Computed values

crystal & system & functional & remark & E(layer 3) − E(layer 6) [eV] \\
\hline
clean GaN (10$\bar{1}$0) & neutral Sb atom on N's site, 1.32 nm² cell & ωB97M-V//r2SCAN+rVV10 & r2SCAN+rVV10 missed its lab check; includes a rearrangement of the surface & -0.62 \\